Task: estimate the HSE06 hybrid DFT result for a vacancy of In in CuAu-I ordered InGaAs2 in P-4m2 (an ordered alloy, in its lowest form at each charge) (remark: not checked against measurements).
Answer: relaxation volume for q = -2, E_F at the VBM -26.1 Å3, relaxation volume in charge state -2 with the Fermi level at the conduction band minimum -59.4 Å3, gradient of formation energy against tensile biaxial strain, (001) plane, charge -2, p-type limit (E_F at VBM) 245 meV/%, strain coefficient of the formation energy (tension positive) for uniaxial loading along [100] of the tetragonal cell with free lateral relaxation, most negative or least positive over orientations, charge -2, Fermi level at E_V 78 meV/% and formation energy change per unit tensile strain under uniaxial stress along [100] (tetragonal axes), highest value over orientations, q = -2, E_F at the valence band maximum 161 meV/%

Task: estimate the r2SCAN meta-GGA result for a freestanding [100]-oriented nanowire, 0.63 nm in diameter, of cubic NZr in Fm-3m (12-atom Zr6N6 repeat unit) (remark: this method missed its lab check on elements' work functions).
Answer: electron work function 2.47 eV

Task: estimate the HSE06 ΔSCF on r²SCAN+rVV10 geometries result for a C atom (bonded to 2 H, C and Al; C-C 1.52 Å, C-Al 2.03 Å) of intact adsorbed AlEt3 on bare Si(100) in the p(2×2) buckled-dimer reconstruction (at a coverage of 0.85/nm²) (remark: its lab check passed, but had no case like this; at best metastable, as a reacted form is lower).
Answer: C 1s XPS peak position on a binding-energy scale zeroed at the adsorbate-free surface's vacuum level and calibrated with one measured line 288.05 eV

Q: What does r²SCAN+rVV10 give for antipolar orthorhombic (Pbca) Hf0.5Zr0.5O2 with S on 3.12% of the anion sites (fully relaxed, single Hf16Zr16O62S2 SQS) (remark: not checked against measurements)?
A: The smallest of the three pseudocubic lattice parameters is 5.040 Å, the intermediate pseudocubic lattice parameter is 5.090 Å and the length of the longest pseudocubic cell edge is 5.281 Å.

Task: estimate the rev-vdW-DF2 result for Mg in place of one Mo atom in the top plane of the Mo(100) surface.
Answer: height of the magnesium atom over the uppermost atoms of the pristine surface 0.45 Å, shift of Mg from its lattice site 0.53 Å, shortest Mg–Mo distance 2.90 Å, Bader charge on Mg 1.21 e and Δr_max (host atoms) 0.18 Å

Task: estimate the LC-ωPBE-D3(BJ)/SMD//B3LYP-D4 result for B-O cleavage by aqueous NH2O⁻ etchant in a B(OH)2-OSi(OH)3 cluster model of BSG (borosilicate glass) (3 additional explicit H₂O, etchant at 1 mol L⁻¹, associative reaction path) (remark: this method missed its lab check).
Answer: largest free energy barrier at 25 °C measured from the reactants or any preceding minimum 50.9 kJ/mol and log10 of the reaction rate per bond in 1/s from the Eyring equation at 25 °C with 1 M etchant 3.9

Q: What does transition-state theory on r²SCAN+rVV10 give for the reaction [C2H3O2]* + MoOF4 → F* + [C2H3O2]MoOF3* at a full inhibitor layer of acetic acid (bound by AcOH + OH* → C2H3O2* + H2O; 5.4 per nm²), less one molecule per cell, on amorphous Al2O3 film surface with an areal OH density of 7.2/nm² (supercell area 1.11 nm², p_gas = 10 Pa) (remark: not checked against measurements; an unconfirmed saddle; in the adsorbed product the ligand only bridges to the surface; one patch of a glass that a learned potential made; the product can fall back, so it assumes a further step that takes 1 s; the reference layer relaxed to a lower form; the slab has a lower form; with estimated vibrations)?
A: The log10 of the site-normalised net rate (s⁻¹) at 250 °C, parallel reactions not considered is -6.4, the log10 of the site-normalised net rate (s⁻¹) at 400 °C, parallel reactions not considered is -8.1 and the log10 of the site-normalised net rate (s⁻¹) at 550 °C, parallel reactions not considered is -9.2.

Q: What does HSE06 hybrid DFT give for Cr in an interstitial position in zinc-blende CdS (remark: a lower state may be missing; a further charge may be stable; this method missed its lab check)?
A: The lowest stable defect charge state is 0.00 e.

Task: estimate the DD-r²SCAN result for C on N's site next to a vacancy of N in BN in F-43m (in its lowest form at each charge) (remark: not checked against measurements).
Answer: relaxation volume for q = +1, E_F at the VBM 3.6 Å3, relaxation volume in charge state +1 with the Fermi level at the conduction band minimum 4.2 Å3, lower bound over defect orientations of the formation energy change per unit tensile biaxial strain in the (001) plane, charge +1, Fermi level at VBM -164 meV/%, maximum dE_f/dε over defect orientations for biaxial tensile strain in the (001) plane, q = +1, E_F at the VBM -108 meV/%, lowest slope of formation energy vs. tensile strain among defect orientations, uniaxial stress along [110], charge +1, Fermi level at the valence band maximum -85 meV/% and upper limit over orientations of the formation energy vs. tensile strain slope, uniaxial stress along [110], charge +1, Fermi energy at the valence band edge -40 meV/%

Task: estimate the r2SCAN meta-GGA result for Cr on Ti's site in anatase TiO2 in I41/amd (in its lowest form at each charge) (remark: not checked against measurements).
Answer: trap level E_t − E_v (1+/0) 0.97 eV, pressure dependence of the (+1/0) level above E_V, d(E_T − E_V)/dP -6 meV/GPa and pressure dependence of the (+1/0) level depth below E_C, d(E_C − E_T)/dP 3 meV/GPa

Task: estimate the r²SCAN ΔSCF on r²SCAN+rVV10 geometries result for a C atom (in C6H18HfN3; bonded to 3 H and N; C-N 1.45 Å) of the adsorbed product of the step Hf(NMe2)4 → Hf(NMe2)3* + NMe2* on bare Ir(111) (coverage 0.98 per nm²) (remark: not checked against measurements; the product may have lower forms; the hole is probably overscreened in this small cell).
Answer: C 1s core-level shift relative to C bonded to 3 H and N in gas-phase Hf(NMe2)4 (adsorbate-free surface's work function added) 0.21 eV and final-state (screening) part of the C 1s shift (relative to C bonded to 3 H and N in gaseous Hf(NMe2)4, after adding the adsorbate-free surface's work function) -1.61 eV

Q: What does rev-vdW-DF2 give for surface-bound IrF6 on IrSi (011) in the b < a < c axis setting, Si-terminated (remark: this method missed its lab check)?
A: The adsorption energy E_ads (negative = bound) is -4.36 eV and the formation energy relative to Ir(s), HF(g) and H2(g) is 1.63 eV.

Q: What does r²SCAN+rVV10 give for the reaction SiH2(g) + H* → SiH3* (insertion in a surface bond) at a surface Si atom on H-terminated Si(001)-(2×1) with a subsurface P neighbour (one atom, just below the reaction site) (A = 2.36 nm² per surface cell) (remark: not checked against measurements; no saddle was found)?
A: The E_a from the start of the path is 0.00 eV.

Q: What does LAK on r²SCAN geometries give for a metal with a share of the trapped electrons at an O vacancy holding one H (charge -1; with two electrons trapped on metals) in amorphous oxide of In and Ga in the atomic ratio 2:1 (remark: such values missed their lab check, which had only other elements; a learned potential made the glass; some sites may ionize in a larger cell; most sites are probably less stable than at charge +1)?
A: The mean abs(C_Q) of ¹¹⁵In over 5 sites where the atom is In is 312 MHz, the ¹¹⁵In C_Q magnitude (min. of 5 In sites) is 137 MHz, the maximum magnitude of the ¹¹⁵In quadrupolar coupling constant C_Q over 5 In sites is 446 MHz and the ¹¹⁵In NQCC (C_Q) magnitude scatter (1σ, N = 5 In sites) is 114 MHz.

Task: estimate the GGA-PBEsol result for anatase-structured TiO2–GeO2 ordered as a (001) superlattice (2 and 2 cation planes in turn, stress-free, space group P21/m, the ideal anatase cell's axes a ≤ b, single domain at 0 K and fixed strain) (remark: the same calculation in r2SCAN+rVV10 missed its lab check).
Answer: ⟨ε_s⟩ 20.7, static k value (out of plane) 13.2, static dielectric constant ε_0 in the a direction 20.7, b-axis static dielectric constant 28.1 and static dielectric constant along c 13.2

Q: What does ωB97M-V without VV10//ωB97X-D3(BJ) give for gaseous MoMeF5 (name: pentafluoro(methyl)molybdenum) (remark: not checked against measurements)?
A: The isotropic static electronic polarizability is 9.13 Å3.

Q: What does r2SCAN meta-GGA give for B in an interstitial position in zinc-blende Si0.5Ge0.5 (ordered alloy, total magnetic moment 0 μB for q = +1 and 1 μB for q = 0, metastable configuration for q = +1) (remark: one charge is never the lowest (negative U); such values missed their lab check)?
A: The emission linewidth at 0 K for hole capture by the 0 charge state is 0.13 eV.

Task: estimate the HSE06 on r²SCAN+rVV10 geometries result for a vacuum-separated Hf0.5Zr0.5O2 (100) slab containing 2 cation planes and constructed from the antipolar orthorhombic structure (space group Pbca) (indexing cell: 10.0 × 5.2 × 5.1 Å, cation order: alternating Hf/Zr planes, adsorbates: none) (remark: this method missed its lab check; the k-mesh can miss a band edge).
Answer: ionization energy (IE) from the bulk VBM to the mean vacuum level of the two faces 8.15 eV

Q: What does PBEsol + a Boltzmann size-effect model give for stage-1 C6Li (no grain boundaries, completely diffuse surface scattering, orientation average) (remark: not checked against measurements; its bulk resistivity comes from a calculation that missed its lab check)?
A: The square-wire resistivity at 295 K and 5 nm linewidth is 51.5 μΩ-cm, the square-wire resistivity at 295 K and 10 nm linewidth is 29.7 μΩ-cm, the square-wire resistivity at 295 K and 20 nm linewidth is 18.4 μΩ-cm and the square-wire resistivity at 295 K and 50 nm linewidth is 11.3 μΩ-cm.

Q: What does HSE06 hybrid DFT give for C in an interstitial position in diamond-cubic Ge (net spin moment: 0 μB for charge 0, 1 μB for charge -1) (remark: the spin is unsure; a lower electronic state was found; one vibration describes it poorly; such values missed their lab check)?
A: The dimensionless Huang–Rhys coupling constant S for the defect relaxing in charge state 0 from its charge -1 geometry is 56, the ħΩ (charge 0, 0/-1 configuration coordinate) is 14 meV, the dimensionless Huang–Rhys coupling constant S for the defect relaxing in charge state -1 from its charge 0 geometry is 11 and the ħΩ (charge -1, 0/-1 configuration coordinate) is 21 meV.

Task: estimate the PBE0-D3(BJ)/SMD//B3LYP-D4 result for the aqueous cleavage of the Ge-H bond of GeH(GeH3)2-H (a cluster model of germanium) by HF with H3O⁺ (direct mechanism with no adduct intermediate, 3 additional explicit waters, preformed etchant complex at 1 mol/L) (remark: this method missed its lab check; ωB97M-V's barriers for Ge and SiGe are far above those from measured etch rates).
Answer: largest free energy barrier at 25 °C measured from the reactants or any preceding minimum 130.1 kJ/mol and log10 of the reaction rate per bond in 1/s from the Eyring equation at 25 °C with the preassociated etchant complex at 1 M -10.0

Task: estimate the HSE06 (relaxed in HSE06) result for interstitial O in amorphous In2O3 (at a site where it rests at charge 0 as a peroxide ion, with O bonded to In at 2.16 Å, In at 2.22 Å, and O bonded to In at 2.11 Å, In at 2.33 Å, In at 2.53 Å, Fermi level at the conduction band minimum, against ½O2) (remark: a learned potential made the glass; not checked against measurements, and a related check on crystals missed; one site in one model).
Answer: energy of formation for charge state 0 0.81 eV, energy of formation for charge state -1 0.85 eV and energy of formation for charge state -2 0.17 eV

Task: estimate the LAK on r²SCAN geometries result for an O atom (bonded to 2 In, 1 Ga and 1 Zn; 2.67 Å from the defect) at interstitial H (charge -1; as H on metal; nearest metals Zn at 1.6 Å, In at 1.9 Å, Zn at 2.6 Å, Ga at 3.0 Å and In at 3.3 Å) in amorphous InGaZnO4 (remark: such values missed their lab check; a learned potential made the glass; usually not the lowest form at this charge).
Answer: nuclear quadrupole coupling constant C_Q of ¹⁷O -2.36 MHz

Q: What does CCSD(T)//ωB97X-D3(BJ) give for the reaction SnH(NH2)2(g) + e⁻ → Sn(NH2)2⁻(g) + H(g) (remark: not checked against measurements)?
A: The thermochemical reaction threshold ΔE(0 K) is 0.90 eV.